First-principles data

crystal  system  functional  remark  result
HfO₂(1̄11) (monoclinic, hydroxylated, 2.3 terminal OH nm⁻² + 2.3 bridging OH nm⁻²)  surface O atom (bonded to 3 Hf, and to C of the adsorbate; 1.5 Å below the adsorbate-free surface's top heavy atom) beside intact adsorbed CO2, adsorbed at an areal density of 0.76/nm²  r2SCAN ΔSCF on r2SCAN+rVV10 geometries  its lab check passed, but had no case like this; at best metastable, as a reacted form is lower  binding energy E_b of the oxygen 1s level with respect to the vacuum level of the surface without adsorbates (calibrated to one measured line) 537.25 eV; O 1s binding energy shift relative to the substrate peak 2.05 eV; initial-state contribution to the substrate-referenced oxygen 1s binding-energy shift 1.27 eV; O 1s final-state shift vs. the substrate line 0.78 eV
α-cristobalite SiO2(101) with 4.9 single silanols per nm²  O atom (in a molecule with no bond to the surface; bonded to H and O; accepting an H bond from O, donating an H bond to O) of intact adsorbed H2O2, coverage 0.61 per nm²  r2SCAN ΔSCF on r2SCAN+rVV10 geometries  its lab check passed, but had no case like this; less sure, as electrons probably drifted into a level that the hole pulls down  binding energy E_b of the oxygen 1s level with respect to the vacuum level of the surface without adsorbates (calibrated to one measured line) 540.28 eV; O 1s binding energy shift relative to the substrate peak 2.31 eV; O 1s final-state shift vs. the substrate line 0.43 eV
hydroxylated α-Al2O3(0001), with 15.3 bridging OH per nm²  surface O atom (bonded to H and Al, and to Si of the adsorbate; donating 2 H bonds to O; 0.3 Å above the adsorbate-free surface's top heavy atom) beside intact adsorbed SiH2I2, coverage 0.73 per nm²  PBEsol ΔSCF on r2SCAN+rVV10 geometries  its lab check passed, but had no case like this  binding energy E_b of the oxygen 1s level with respect to the vacuum level of the surface without adsorbates (calibrated to one measured line) 536.81 eV; O 1s binding energy shift relative to the substrate peak 2.47 eV